Calculated properties

r2SCAN+SOC gives the (100) face of PtPd5 in C2/m (9.0 Å film) a work function φ of 5.3 eV.

r2SCAN+rVV10 gives AuN2Te in P-1 (remark: doubtful) a hole effective mass mh* harmonically averaged over directions of 1.905 m0.

hybrid DFT (HSE06) predicts that a Cd-on-Mg substitution in Mg3Pd2Ag3 in P-62m (1 in 9) has a substitution energy of 0.4 eV.

DFT (PBEsol) gives a Sb-on-Si substitution in Pt3Si in C2/m (1 in 8) a D(E) averaged from about 0.4 eV below to about 0.4 eV above EF of 0.329 states/eV per atom.